r²SCAN run on Sc2N (scandium nitride) (P6_3mc), (11-20) facet, 9.6 Å slab (remark: doubtful: the cells may differ in a second way, such as a distortion that only some of them made, so their differences needn't come from the stated change) finished: surface energy = 1.75 J/m2
PET-OMat-S (machine-learned potential) run on Mg-In compound Mg8In3 (C2/m), (100) facet, 9.6 Å slab finished: surface energy = 0.63 J/m2
SCAN+rVV10 run on WAlO4 (tungsten aluminum oxide) (Cmmm), (100) facet, 15.9 Å slab (remark: doubtful: it includes the strain energy of another functional's geometry) finished: surface energy = 2.76 J/m2
r²SCAN run on AsBa2BiCd(110) surface (Cmc2_1), 18.3 Å slab finished: surface energy = 0.64 J/m2
r²SCAN run on Ta-Nb-Ru compound Ta2Nb3Ru (Cmmm), (010) facet, 20.4 Å slab finished: surface energy = 2.49 J/m2
GGA-PBEsol run on La2Zn6Ge3 (lanthanum zinc germanide) (P-62m), (10-10) facet, 13.2 Å slab finished: surface energy = 1.15 J/m2
PET-MAD-S 1.6 (machine-learned potential) run on LiNi2Si (lithium nickel silicide) (Fm-3m), (110) facet, 9.7 Å slab finished: surface energy = 1.41 J/m2
HSE06 run on Ir-Rh-Pt compound IrRh2Pt (R-3m), (11-20) facet, 8.1 Å slab (remark: doubtful: it includes the strain energy of another functional's geometry) finished: surface energy = 2.63 J/m2
HISS run on Ta-Nb-Ru compound TaNb2Ru5 (Pbam), (100) facet, 8.1 Å slab (remark: doubtful: it includes the strain energy of another functional's geometry) finished: surface energy = 3.38 J/m2
r²SCAN run on RuIr5 (Cmmm), (100) surface, 5.7 Å film finished: surface energy = 3.24 J/m2
MACE-MPA-0 (machine-learned potential) run on Ir-Al compound IrAl3 (P4_2/mnm), (100) facet, 16.3 Å slab finished: surface energy = 1.76 J/m2
r²SCAN run on LaIr2GaGe (lanthanum iridium gallium germanide) (P4/nmm), (100) facet, 12.6 Å slab finished: surface energy = 1.39 J/m2
r2SCAN+SOC run on W-Mo compound W6Mo (I4/mmm), (101) facet, 9.4 Å slab (remark: doubtful: it includes the strain energy of another functional's geometry) finished: surface energy = 4.19 J/m2
r²SCAN run on Sr2Cu2CoO2S2 (I4/mmm), (100) surface, 5.7 Å film finished: surface energy = 0.85 J/m2
r2SCAN+D3(BJ) run on AlSb (P42/mnm), (101) surface, 11.3 Å film finished: surface energy = 0.69 J/m2
MACE-MPA-0 (machine-learned potential) run on Ta5Ru3 (P4/mmm), (110) surface, 9.0 Å film finished: surface energy = 2.30 J/m2
r²SCAN run on Sc5Co2 (C2/c), (001) surface, 15.8 Å film finished: surface energy = 1.46 J/m2
r²SCAN run on Au2AgSn4 (R-3m), (10-11) surface, 11.6 Å film finished: surface energy = 0.50 J/m2
GGA-PBEsol run on BiSb3Te6 (Imm2), (100) surface, 4.3 Å film finished: surface energy = 0.23 J/m2
r²SCAN run on IrRhGe4 (iridium rhodium germanide) (I4_1/amd), (110) facet, 6.2 Å slab finished: surface energy = 1.06 J/m2
r²SCAN run on Ru-Sn compound RuSn4 (Ccce), (010) facet, 11.8 Å slab finished: surface energy = 0.75 J/m2
r2SCAN+SOC run on W-Pt compound WPt2 (Cmcm), (001) facet, 11.3 Å slab finished: surface energy = 2.12 J/m2
GGA-PBEsol run on CSbTi2(11-20) surface (R-3m), 4.8 Å slab finished: surface energy = 2.02 J/m2
GGA-PBEsol run on ordered CdS0.2Te0.8(11-20) surface (R3m), 9.0 Å slab finished: surface energy = 0.24 J/m2